Simulation summary

crystal, symmetry, system, functional, calculated band gap [eV]
CdHg2Zn2Se5, Imm2, "(100) face, 4.2 Å thick film", PBEsol, 1.4